[HSEsol] Cu₆W₄S₁₁ (space group P3m1): formation enthalpy = -0.57 eV atom⁻¹
[r2SCAN+rVV10] V4SeS8I4 (space group P4/nmm): density = 3.60 g/cm^3, decomposition energy (negative if stable) = 20 meV per atom, cohesive energy = 3.85 eV atom⁻¹
[optB86b-vdW] (H₃O)Cl·H₂O (space group P1): net magnetization = 0.00 Bohr magnetons per atom
[HSE06 hybrid DFT] chalcopyrite In₀.₅Al₀.₅As: calculated band gap = 1.58 eV
[HSE06 hybrid DFT] rubidium orthovanadate (Rb₃VO₄) (space group I4̄3m): calculated band gap = 5.54 eV
[DFT (PBE)] K₂LiCuTe₂ (space group Ibam): net magnetization = 0.00 Bohr magnetons per atom
[HSE06 hybrid DFT] La₃Cu₃Bi₄ (space group I4̄3d): calculated band gap = 0.53 eV
[DFT (PBE)] LaAu₃ (space group P6₃/mmc): density = 13.20 g/cm^3, cohesive energy = 4.03 eV atom⁻¹, DOS at EF = 0.41 per eV per atom
[r2SCAN+U] Cr(SO4)F (space group P4/n): formation enthalpy = -2.02 eV atom⁻¹
[r2SCAN meta-GGA] Eu₂RhPd₂Si₃ (space group Amm2): maximum magnetic moment on an individual atom = 6.72 μ_B, μ_0M_s = 0.00 T, spin polarization ratio at the Fermi energy (absolute value) = 0.0 %, energy of the lowest non-ferromagnetic order relative to the ferromagnetic state = -7 meV per magnetic atom
[r2SCANh] Sr2AuTaO6 (space group I4/m): calculated smallest direct gap = 1.95 eV, density = 7.94 g/cm^3, decomposition energy (negative if stable) = 124 meV per atom
[r2SCAN+rVV10] FePS₄ (space group I222): calculated band gap = 1.07 eV
[DD-RSH-CAM with spin-orbit coupling] BiMg₂GaS₅ (space group P3m1): calculated DD-RSH-CAM direct–fundamental gap difference Eg,dir − Eg = 0.15 eV
[r2SCAN+rVV10] zinc aluminum telluride (ZnAl₂Te₄) (space group C2/m): density = 4.68 g/cm^3, decomposition energy (negative if stable) = 53 meV per atom, cohesive energy = 3.24 eV atom⁻¹ [measured: ZnAl2Te4 (defect chalcopyrite (uncertain), I-4): density 4.95 g/cm³]
[PET-MAD, anharmonic (SCPH), static frequency at 300 K, on a structure that the potential relaxed and DFT didn't] potassium tetrathioantimonate (K₃SbS₄) (space group I4̄3m), temperature: 300: static frequency of the lowest Γ-point optical phonon at 300 K from SCPH with a machine-learned potential = 59 cm^-1
[diffusion Monte Carlo on cohesion (with LDA's fixed nodes, against r2SCAN)] Ca₃AlAs₃ (space group Pnma): change in cohesive energy on going from DFT to diffusion QMC = -0.27 eV atom⁻¹